Calculated properties

r²SCAN run on Mg4O [R-3m, #166], (0001) face finished: surface energy per unit area = 0.67 J m⁻²
r²SCAN run on KSrPb2Hf2TiTaS12 [Pm] finished: mean atomic volume = 23.1 Å³ per atom